| Compound | Space group | System | Functional | Result | lab value |
|---|---|---|---|---|---|
| CdHg5S3Te3 | P3m1, trigonal | - | DFT (LDA) | density 7.610 g/cm³; mean distance to the nearest neighbour 2.609 Å; lattice constant a 4.338 Å; lattice constant c 21.34 Å; mean distance from the Hg site to its 4 nearest neighbours 2.651 Å | - |
| CdZnS2 | P-4m2 | - | DFT-PBE | density 4.376 g/cm³; mean distance to the nearest neighbour 2.421 Å; lattice constant a 3.997 Å; lattice constant c 5.747 Å; mean distance from the S site to its 4 nearest neighbours 2.464 Å | - |
| wurtzite AlN | P63mc | - | DFT-PBE | density 3.196 g/cm³; mean distance to the nearest neighbour 1.903 Å; lattice constant a 3.130 Å; lattice constant c 5.019 Å; mean distance from the Al site to its 4 nearest neighbours 1.906 Å | density 3.26 g/cm³ (hexagonal, theoretical), a = 3.11, c = 4.97 Å (wurtzite) |
| Ge2O6TiZr | Amm2, orthorhombic | - | DFT-PBE | density 4.597 g/cm³; mean distance to the nearest neighbour 1.911 Å; lattice constant a 7.761 Å; lattice constant b 5.731 Å; lattice constant c 6.178 Å; mean distance from the Ge site to its 5 nearest neighbours 2.325 Å | - |
| MoTa | Cmmm, orthorhombic | - | DFT-PBE | density 13.61 g/cm³; mean distance to the nearest neighbour 2.761 Å; lattice constant a 3.232 Å; lattice constant b 4.668 Å; lattice constant c 4.477 Å; mean distance from the Ta site to its 8 nearest neighbours 2.800 Å | - |
| Br3Cl3Cs2Ge2 | P4mm, tetragonal | - | DFT-PBEsol | density 3.997 g/cm³; mean distance to the nearest neighbour 2.814 Å; lattice constant a 5.382 Å; lattice constant c 10.86 Å; mean distance from the Ge site to its 6 nearest neighbours 2.701 Å | - |
| CsCl-type ClLi | - | - | r²SCAN+D3(BJ) | density 2.096 g/cm³; mean distance to the nearest neighbour 2.794 Å; lattice constant a 3.226 Å; shortest distance from Li to another atom 2.794 Å | ClLi (Fm-3m): density 2.068 g/cm³ (single crystal, 295 K) |
| NaHNb2O6 | R3 | - | DFT-PBE | density 4.139 g/cm³; mean distance to the nearest neighbour 1.783 Å; lattice constant a 5.399 Å; lattice constant c 14.58 Å; mean distance from the H site to its 6 nearest neighbours 2.135 Å | - |
| As4BNbZn2 | I-4, tetragonal | - | DFT-PBEsol | density 5.472 g/cm³; mean distance to the nearest neighbour 2.226 Å; lattice constant a 5.388 Å; lattice constant c 11.17 Å; mean distance from the Nb site to its 4 nearest neighbours 2.469 Å | - |
| Ga3InP4 | Cm, monoclinic | - | DFT-PBE | density 4.186 g/cm³; mean distance to the nearest neighbour 2.406 Å; lattice constant a 14.74 Å; lattice constant b 3.959 Å; lattice constant c 6.871 Å; β of the conventional cell 117.6 ° | - |
| Hf3N5Zr2 | R-3m, rhombohedral | - | DFT-PBE | density 11.04 g/cm³; mean distance to the nearest neighbour 2.266 Å; lattice constant a 3.224 Å; lattice constant c 39.49 Å; mean distance from the Hf site to its 6 nearest neighbours 2.266 Å | - |
| Al3GaSe6 | R3, rhombohedral | - | DFT-PBE | density 4.861 g/cm³; mean distance to the nearest neighbour 2.548 Å; lattice constant a 6.489 Å; lattice constant c 17.55 Å; mean distance from the Se site to its 4 nearest neighbours 2.596 Å | - |
| MoN2Ti | P3m1, trigonal | - | DFT-PBE | density 7.175 g/cm³; mean distance to the nearest neighbour 2.149 Å; lattice constant a 2.875 Å; lattice constant c 22.23 Å | - |
| Cu | - | - | DFT-PBEsol | density 9.222 g/cm³; mean distance to the nearest neighbour 2.529 Å; lattice constant a 3.577 Å; mean distance from the Cu site to its 12 nearest neighbours 2.529 Å | density 8.96 g/cm³ (fc cubic, 293 K), a = 3.61 Å (fcc, 298 K) |
| Ga3P4Sb | R3m, rhombohedral | - | DFT-PBEsol | density 4.256 g/cm³; mean distance to the nearest neighbour 2.384 Å; lattice constant a 3.839 Å; lattice constant c 41.71 Å; mean distance from the Sb site to its 4 nearest neighbours 2.736 Å | - |
| D022-TiGa3 | I4/mmm | - | DFT-PBEsol | density 6.951 g/cm³; mean distance to the nearest neighbour 2.657 Å; lattice constant a 3.758 Å; lattice constant c 8.696 Å; mean distance from the Ti site to its 12 nearest neighbours 2.801 Å | a = 3.789, c = 8.734 Å (D022) |
| SbOBr | Pnma | - | PBE+D3(BJ) | density 5.747 g/cm³; mean distance to the nearest neighbour 2.338 Å; lattice constant a 7.039 Å; lattice constant b 3.855 Å; lattice constant c 9.271 Å; mean distance from the O site to its 3 nearest neighbours 2.144 Å | - |
| Au2Ga | I4/mmm, tetragonal | - | DFT-r2SCAN | density 15.03 g/cm³; mean distance to the nearest neighbour 2.787 Å; lattice constant a 3.400 Å; lattice constant c 8.862 Å; mean distance from the Ga site to its 14 nearest neighbours 2.996 Å | - |
| GeBiSbSe4 | R3m | - | rev-vdW-DF2 | density 6.420 g/cm³; mean distance to the nearest neighbour 2.823 Å; lattice constant a 4.064 Å; lattice constant c 39.02 Å; mean distance from the Ge site to its 3 nearest neighbours 2.670 Å | - |
| Fe2NNi2 | P4/mmm, tetragonal | - | DFT-PBEsol | density 7.955 g/cm³; mean distance to the nearest neighbour 2.003 Å; lattice constant a 3.707 Å; lattice constant c 3.692 Å; mean distance from the Ni site to its first shell of neighbours 2.508 Å | - |
| Sr4Al2PN | Amm2 | - | DFT-r2SCAN | density 3.177 g/cm³; mean distance to the nearest neighbour 2.762 Å; lattice constant a 5.249 Å; lattice constant b 4.007 Å; lattice constant c 22.34 Å; mean distance from the Al site to its 2 nearest neighbours 2.885 Å | - |
| WO3 | P-421m | - | DFT-PBE | density 6.708 g/cm³; mean distance to the nearest neighbour 1.810 Å; lattice constant a 7.648 Å; lattice constant c 3.925 Å; shortest distance from W to another atom 1.787 Å | WO3 (α): density 7.29 g/cm³ (theoretical (fully dense) density) |
| AsClLi6O5 | F-43m, cubic | +0.75% biaxial strain in the (001) plane | DFT-PBEsol | density 2.588 g/cm³; mean distance to the nearest neighbour 1.932 Å; shortest distance from Li to its first shell of neighbours 1.939 Å; longest distance from Li to its first shell of neighbours 1.967 Å; strain normal to the (001) plane -0.672 % | - |
| BiLaNa2Sb | P4/nmm, tetragonal | - | DFT-PBEsol | density 5.804 g/cm³; mean distance to the nearest neighbour 3.010 Å; lattice constant a 4.837 Å; lattice constant c 12.61 Å; mean distance from the La site to its 12 nearest neighbours 3.645 Å | - |